Calculated properties

[DFT-r2SCAN] orthorhombic Ca2Ni6Cu3Ag [Imm2, no. 44]: V/N = 14.3 Å3/atom